Simulation summary

We ran DFT-r2SCAN on Ag_Mg in MgO (overall spin moment 2 μB when the defect charge is +1, 1 μB when it is 0) (remark: such values missed their lab check) and found that its photoluminescence linewidth at 0 K for recombination of a conduction-band electron with the defect in charge state +1 is 0.64 eV. We ran DD-r²SCAN on a v_N-Ti_Si pair in beta-N4Si3 (3-fold Si-coordinated N site, mean distance 1.73 Å, total magnetic moment 1 μB for q = 0 and 0 μB for q = -1) (remark: such values missed their lab check) and found that its photoluminescence linewidth at 0 K for recombination of a conduction-band electron with the defect in charge state 0 is 0.59 eV and its emission bandwidth at 0 K for hole capture by a center of charge -1 is 0.56 eV. We ran HISS on S on O's site in rutile SnO2 [P42/mnm] (net spin 1 μB at charge +5 and 0 μB at charge +4) (remark: one charge is never the lowest (negative U); the same atoms are lower as another defect; it has rearranged away from the named sites; an unsure charge correction; such values missed their lab check) and found that its photoluminescence linewidth at 0 K for recombination of a conduction-band electron with the defect in charge state +5 is 0.45 eV. When Ir_Ti in rutile O2Ti (overall spin moment 3 μB when the defect charge is +2, 2 μB when it is +1) is calculated with DD-r²SCAN (remark: depends on the cell's size; such values missed their lab check), the photoluminescence linewidth at 0 K for recombination of a conduction-band electron with the defect in charge state +2 is 0.53 eV. We ran HISS on N on O's site in HfSiO4 [I41/amd] (net spin 1 μB at charge +2 and 0 μB at charge +1, in a metastable form at charge +1) (remark: one charge is never the lowest (negative U); the same atoms are lower as another defect; such values missed their lab check) and found that its photoluminescence linewidth at 0 K for recombination of a conduction-band electron with the defect in charge state +2 is 0.65 eV. When an As_Si-Al_Si pair in alpha-quartz O2Si (overall spin moment 1 μB when the defect charge is -1, 0 μB when it is -2) is calculated with DFT-HSE06 (remark: one charge is never the lowest (negative U); the pair isn't bound at some charges; such values missed their lab check), the emission bandwidth at 0 K for hole capture by a center of charge -2 is 0.66 eV. We ran DFT-HSE06 on Co_Y in cubic O3Y2 (at the Y site with 6 O neighbors (average distance 2.28 Å), spin moment 3 μB in the -1 charge state and 2 μB in the -2 charge state, with the -1 charge state in a metastable structure) (remark: one vibration describes it poorly; the host also self-traps holes; such values missed their lab check) and found that its emission bandwidth at 0 K for hole capture by a center of charge -2 is 0.43 eV. When Sn_Zn in SeZn (overall spin moment 0 μB when the defect charge is +2, 1 μB when it is +1) is calculated with DD-r²SCAN (remark: such values missed their lab check), the photoluminescence linewidth at 0 K for recombination of a conduction-band electron with the defect in charge state +2 is 0.27 eV and the emission bandwidth at 0 K for hole capture by a center of charge +1 is 0.24 eV.